{"compound": "HfZn", "space_group": "Cmcm", "method": "DFT (r2SCAN)", "bulk modulus B0 [GPa]": 121}